Simulation summary

crystal  system  theory  remark  energy relative to the start at s = 2.72 Å [meV per 5-atom cell]  energy relative to the start at s = 3.11 Å [meV per 5-atom cell]  energy relative to the start at s = 3.5 Å [meV per 5-atom cell]  energy relative to the start at s = 3.76 Å [meV per 5-atom cell]  energy relative to the start at s = 4.14 Å [meV per 5-atom cell]  energy relative to the start at s = 4.51 Å [meV per 5-atom cell]
an α-In2Se3-type monolayer of In2S2Se (S-In-S-In-Se from the bottom)  the polar form is the one with its fourfold metal below, uniform polarization reversal at fixed lattice, starting with the fourfold metal below and sixfold above, s is the path length over all atoms  r2SCAN+rVV10  not checked against measurements  22.0  30.6  37.0  34.0  20.8  6.1